Within r²SCAN, Co at the symmetric tilt GB in hcp Ru with boundary plane (11-21) and tilt axis [1-100] (on Ru sites, solute coverage 1.19 atoms/nm²) is found to have a shortest cobalt-ruthenium distance of 2.51 Å, a cobalt solute charge by Bader partitioning of 0.25 e and a GB expansion along the plane normal, referenced to the clean GB of -0.02 Å.